monoclinic Sc6Cu2O (P2_1/c) by r²SCAN -> quadrupole coupling size (O) 0.148 MHz, highest NQR line (O) 0.041 MHz
monoclinic CsBaSiO3(OH) (P2_1) by r²SCAN -> quadrupole coupling size (Ba) 71.0 MHz, highest NQR line (Ba) 40.0 MHz, field gradient Vzz (H) 2.39 ×10²¹ V/m², field gradient's asymmetry (H) 0.12, quadrupole coupling size (H) 0.165 MHz, highest NQR line (H) 0.129 MHz
tetragonal CaNiRh2C (P4/mmm) by r²SCAN -> quadrupole coupling size (Ni) 21.6 MHz, highest NQR line (Ni) 10.8 MHz, field gradient Vzz (Rh) -1.02 ×10²¹ V/m², field gradient's asymmetry (Rh) 0.27, field gradient Vzz (C) 0.21 ×10²¹ V/m², field gradient's asymmetry (C) 0.00
LaNiPt (P-6m2) by r²SCAN -> quadrupole coupling size (Ni) 10.3 MHz, highest NQR line (Ni) 5.14 MHz
monoclinic RbHC4O4Cl6 (C2/c) by r²SCAN+rVV10 -> quadrupole coupling size (H) 0.023 MHz, highest NQR line (H) 0.022 MHz
LaMg2Pd (Cmcm) by r²SCAN -> quadrupole coupling size (Mg) 2.98 MHz, highest NQR line (Mg) 0.853 MHz
tetragonal LaPd2PtSi (I4mm) by r²SCAN -> quadrupole coupling size (Pd) 57.9 MHz, highest NQR line (Pd) 16.5 MHz, field gradient Vzz (Si) -2.41 ×10²¹ V/m², field gradient's asymmetry (Si) 0.00
orthorhombic Dy2Co2Al (Immm) by r²SCAN -> quadrupole coupling size (Al) 8.67 MHz, highest NQR line (Al) 2.38 MHz